First-principles data

formula; symmetry; system; theory; remark; result; measured
BeGeP2; I-42d; -; G0W0 from r2SCAN; -; calculated electronic energy gap Eg in the G0W0 approximation 1.80 eV; -
rhombohedral Sr₂₄Ca₇MnO₃₂; #160; -; r²SCAN; -; mean atomic volume 16 Å^3/atom; -
orthorhombic Nb₃GeC; #63; -; r²SCAN; -; bulk modulus 220 GPa; -
Cd24Zn7CrO32; Cm; -; r²SCAN; -; mean atomic volume 15 Å^3/atom; -
FeNi5Al2; Pbam; (041) surface; RPBE; -; "energy of hydrogen adsorption with the revised Perdew–Burke–Ernzerhof (RPBE) functional -0.70 eV; E_ads of OH (RPBE) -0.40 eV; ΔE_H* − ΔE_OH* from RPBE -0.30 eV"; -
monoclinic SbTeSe₃; #11; (001) face; r2SCAN+rVV10; perhaps lowered by a distortion; E_surf 0.2 J/m2; -
tetragonal Zr₂Co₂Zn; #127; (211) face; r²SCAN; -; work function 4.0 eV; -
EuNiIn5; P4/mmm; -; r²SCAN; -; "density 8.11 g/cm3; energy above the lowest-energy combination of other phases -5 meV per atom; cohesive energy per atom 3.07 eV atom⁻¹; electronic density of states at the Fermi level N(EF) 0.39 per eV per atom"; -
rhombohedral Sc₂TeSe; #166; (101̄4) face; r²SCAN; -; molecular H₂ adsorption energy (DFT, r2SCAN) -0.17 eV; -
As2O3; P21; -; r2SCAN+D4; -; formation enthalpy -1.3 eV atom⁻¹; As2O3 (phase not stated): formation enthalpy = -156.15 kcal/mol (298 K)
monoclinic Sr₄Ti₅Si₄O₂₂; #12; (311) face; r²SCAN; -; ionization energy 6.5 eV; -
tetragonal HfAu; #129; -; r²SCAN; -; bulk modulus 153 GPa; -
cubic OsPdSb₆; #201; -; r²SCAN; -; total magnetic moment per atom 0.0 μ_B/atom; -
WC-type molybdenum mononitride; -; neutral vacancy on the nitrogen sublattice (VN); r²SCAN; -; total magnetic moment change ΔM upon vacancy formation 0.00 Bohr magnetons; -
tetragonal Nb₃Te₂; #139; (001) face; RPBE; -; "energy of hydrogen adsorption with the revised Perdew–Burke–Ernzerhof (RPBE) functional 0.29 eV; energy of chlorine adsorption with the revised Perdew–Burke–Ernzerhof (RPBE) functional 0.31 eV; hydrogen adsorption energy minus chlorine adsorption energy calculated with the RPBE functional -0.03 eV"; -
tetragonal Ta₃Mn₂; #123; -; r²SCAN; -; total magnetic moment per atom 0.0 μ_B/atom; -